Computed values

Compound, Symmetry, Case, Functional, Result
Ti5Ru8Al3, "P2/m, monoclinic", "Ga atom occupying an Al lattice site (Ga_Al) (site 2 of 2), 1 in every 6 substituted", r2SCAN, D(E) averaged from about 0.4 eV below to about 0.4 eV above E_F 0.403 states/eV per atom
Mo10B4AsP, "I422, tetragonal", -, SOGGA11, theoretical energy band gap 0.00 eV
Rb2PdF3Br, "Amm2, orthorhombic", -, SevenNet-0 (machine-learned potential), "Hill-averaged shear modulus G_H 8.18 GPa; E_VRH 21.11 GPa; polycrystalline Poisson's ratio ν (Hill average) 0.291; polycrystalline longitudinal elastic wave velocity v_l 2.630 km/s; speed of sound (shear waves, polycrystal) 1.427 km/s; Debye temperature from elastic wave velocities 163.3 K"
Fe2Ni3Cu, P4/mmm, "(110) surface, 7.0 Å film", r2SCAN, theoretical energy band gap 0.00 eV
TiW3N4, "Imm2, orthorhombic", "neutral W monovacancy (V_W) (site 1 of 2), supercell size: 32 atoms", optB88-vdW, D(E) averaged from about 0.4 eV below to about 0.4 eV above E_F 0.257 states/eV per atom
ZrTiSe4, "P2/m, monoclinic", "Nb atom occupying a Zr lattice site (Nb_Zr), 1 in every 4 substituted", r²SCAN+D3(BJ), D(E) averaged from about 0.4 eV below to about 0.4 eV above E_F 0.361 states/eV per atom
CdI2, "P-3m1, trigonal", "In atom occupying a Cd lattice site (In_Cd) (site 3 of 3), 1 in every 12 substituted", MS-B86bl, cell spin magnetic moment 1 μB; maximum local spin moment 0.339 μB
HfAgZn(11-20) surface, "P-6m2, hexagonal", 11.3 Å thick film, PET-MAD-S 1.6 (machine-learned potential), E_surf 1.67 J/m²